First-principles data

With DFT-HSE06, we obtain for a neutral Se-on-S antisite (Se_S) (site 1 of 2) in rhombohedral Y8PtSe3S4 (No. 166) (supercell size: 64 atoms, reference: pure elements) (remark: doubtful: it includes the strain energy of another functional's geometry) an E_form of 0.2 eV.
Calculations on neutral interstitial Na (Na_i) in monoclinic NaBiZr2O6 (No. 12) (supercell size: 30 atoms, reference: pure elements) with r²SCAN+D3(BJ)-ATM yield an E_form of -0.2 eV.
With SevenNet-l3i5 (machine-learned potential), we obtain for a neutral Sr monovacancy (V_Sr) in tetragonal Sr2IrCu3Ga4 (No. 115) (supercell size: 30 atoms, reference: pure elements) an E_form of 2.7 eV.
Calculations on a neutral Al-on-Co antisite (Al_Co) (next to 12 Co) in cubic Co7Al (No. 225) (Al-rich limit, 32-atom supercell) with DFT-HSE06 (remark: doubtful: it includes the strain energy of another functional's geometry) yield an E_form of -1.5 eV.